Ir3Al3Si [R-3m], on the lattice of Co3Al3Si
functional: hybrid DFT (HSE06)
bulk modulus: 429 GPa